Simulation summary

| Crystal | Space group | Case | Theory | Remark | Result |
|---|---|---|---|---|---|
| low-density amorphous InGaZnO$_4$ (5.53 g/cm³) | - | O atom (bonded to 1 In and 2 Ga; 3.89 Å from the defect) at an O vacancy holding one H (charge -1; as H on metal; the missing O was bonded to 1 In, 1 Ga and 2 Zn; nearest metals Ga at 1.9 Å, Zn at 2.0 Å, In at 2.2 Å, Zn at 2.7 Å and Ga at 3.5 Å) | LAK on r²SCAN geometries | such values missed their lab check; a learned potential made the glass; it may ionize in a larger cell; metals trap two of the electrons, and in HSE06 such forms are almost never as stable as charge +1 | ¹⁷O QCC (C_Q) 5.24 MHz |
| gaseous GaCl3(PH3)⁻ | - | doublet, in loosely held pieces, anion of: trichloro(phosphine)gallium | ωB97X-D3(BJ) | - | ZPE 0.783 eV; lowest harmonic frequency 29 1/cm; highest ν$_{harm}$ 2492 1/cm |
| α-quartz silica | P3$_2$21 | Ag in an interstitial position ($\mathrm{Ag_{i}}$), net magnetization 0 μB (q = +1), 1 μB (q = 0) | DD-r²SCAN | one charge is never the lowest (negative U); one vibration describes it poorly; such values missed their lab check | Huang–Rhys factor on the q = +1 potential energy surface, starting from the q = 0 structure 160; energy of the effective phonon mode at charge +1, 1D configuration coordinate for the +1/0 transition 14 meV; Huang–Rhys factor on the q = 0 potential energy surface, starting from the q = +1 structure 82; energy of the effective phonon mode at charge 0, 1D configuration coordinate for the +1/0 transition 13 meV; PL FWHM (0 K, electron capture, initial charge +1) 0.49 eV; free-to-bound emission linewidth at 0 K (hole capture in charge state 0) 0.59 eV |
| free pair of neutral cadmium and iodine atoms | - | lowest electronic state found, relative to the separated-atom limit | scalar-relativistic Hartree-Fock | not checked against measurements | two-body interaction energy at 0.8 Å separation 733.3 eV; two-body interaction energy at 0.9 Å separation 472.0 eV; two-body interaction energy at 1 Å separation 300.4 eV; two-body interaction energy at 1.1 Å separation 191.6 eV; two-body interaction energy at 1.2 Å separation 123.6 eV; two-body interaction energy at 1.3 Å separation 80.95 eV |
| rutile TiO$_2$/ZrO$_2$ (110) superlattice | - | space group Pm, stress-free 1/3 cation-layer sequence, a ≤ b along the ideal rutile cell axes | PBEsol on r²SCAN+rVV10 geometries | not checked against measurements | ⟨Z*$_{aa}$⟩ of O -2.77 e; average Born dynamical charge of O along b -2.77 e; mean cc component of the Born effective charge tensor of O -3.14 e |
| cubic scandium oxide | Ia$\bar{3}$ | Zr at the Sc position ($\mathrm{Zr_{Sc}}$), lowest formation energy configuration for each q | DD-r²SCAN | not checked against measurements | relaxation volume in charge state +1 with the Fermi level at the valence band maximum 1.8 Å^3; relaxation volume in charge state +1 with the Fermi level at the conduction band minimum 3.1 Å^3; lowest (most negative or least positive) strain derivative of the formation energy among defect orientations, (001) biaxial tension, charge state +1, Fermi level at the valence band maximum -28 meV/%; largest (most positive) strain derivative of the formation energy among defect orientations, (001) biaxial tension, charge state +1, Fermi level at the valence band maximum -20 meV/%; dE_f/dε for uniaxial stress ∥ [110] (ε > 0 in tension, q = +1, E$_F$ = E$_{VBM}$, min. over orientations) -11 meV/%; upper limit over orientations of the formation energy vs. tensile strain slope, uniaxial stress along [110], charge +1, Fermi energy at the valence band edge -7 meV/% |
| SiCl adsorbed on Si-terminated tetragonal MoSi$_2$(112) | - | 1.24 nm² surface supercell | rev-vdW-DF2 | the surface itself rearranges | Φ(θ = 3.2 nm⁻²) 5.15 eV; layer-averaged Bader charge of the adsorbates at a surface density of 3.2 nm⁻² -0.05 e; Φ(θ = 8.1 nm⁻²) 5.71 eV; layer-averaged Bader charge of the adsorbates at a surface density of 8.1 nm⁻² -0.03 e |
| 3-layer stack of InSe in AbbA BccB AbbA stacking | - | site order bottom to top, uppercase = anion, symmetric double-gate doping, T$_{el}$ = 300 K, fixed ions, ΔV = V$_{vac}$(top) − V$_{vac}$(bottom), each extrapolated to the midplane of the outermost atoms | DFT-LDA | the same calculation in r2SCAN+rVV10 missed its lab check | potential step at a p-type carrier density of 3×10¹³ cm⁻² 0.1 mV; potential step at a p-type carrier density of 1×10¹³ cm⁻² 0.0 mV; potential step at a p-type carrier density of 0.3×10¹³ cm⁻² 0.0 mV; potential step at charge neutrality 0.0 mV; potential step at an electron density of 0.3×10¹³ cm⁻² 0.0 mV; potential step at an electron density of 1×10¹³ cm⁻² 0.0 mV |